Within optB86b-vdW on r2SCAN geometries, vacancy-mediated Ir diffusion in cubic RhAl (space group Pm-3m) (from substitutional Ir on the Al sublattice plus an Al vacancy, the most stable pair having Ir on an Rh site) (remark: not checked against measurements; the host rearranges differently round the pair and the lone vacancy) is found to have a vacancy–solute binding energy, positive for attraction of 0.27 eV. Within RPBE on r2SCAN geometries, vacancy-mediated In diffusion in orthorhombic TiSi (space group Pnma) (on the Si site, paired with a V_Si, axes b < c < a) (remark: not checked against measurements) is found to have a vacancy–solute binding energy, positive for attraction of 0.30 eV. Within r2SCAN, vacancy-mediated Sc diffusion in trigonal Ta₂N (space group P-31m) (substitutional on the Ta site, paired with V_Ta) (remark: not checked against measurements) is found to have a vacancy–solute binding energy, positive for attraction of -0.01 eV. Within RPBE on r2SCAN geometries, vacancy-mediated La diffusion in hexagonal Ti₂AlN (space group P6₃/mmc) (substitutional on the Al site, paired with V_Al) (remark: not checked against measurements) is found to have a vacancy–solute binding energy, positive for attraction of 1.04 eV.